Simulation summary

amorphous phase of In-Ga-Zn-O with 2:1:3 cation stoichiometry, Zn atom (bonded to 4 O; 3.12 Å from the defect) at an O vacancy holding one H (charge -1; as H on metal; the missing O was bonded to 2 In, 1 Ga and 1 Zn; nearest metals In at 2.0 Å, In at 2.2 Å, Zn at 2.5 Å, Ga at 3.0 Å and Zn at 3.1 Å)
functional: DFT (r2SCAN)
remark: such values missed their lab check; a learned potential made the glass; metals trap two of the electrons, and in HSE06 such forms are almost never as stable as charge +1
electric quadrupole interaction constant C_Q(⁶⁷Zn): 29.8 MHz
electric field gradient asymmetry parameter: 0.81